Computed values

RPBE//rev-vdW-DF2 run on splitting of CNC(CH2)NC* into CH2CNC* and CN* on the (0001) face of ruthenium with preadsorbed nitrogen at 3.9 × 10¹⁴ cm⁻², supercell area of 1.02 nm² (remark: not checked against measurements; the layer rearranges into a higher form than its reference, and a lower one may exist; the search may have missed a lower arrangement of the layer) finished: reaction energy (each species adsorbed separately) = 0.12 eV
r²SCAN+rVV10//rev-vdW-DF2 run on MoOBr2* dissociation to MoBr2* + O* at the (110) surface of molybdenum (remark: this method puts whole depositions too far uphill) finished: reaction energy (each species adsorbed separately) = -0.61 eV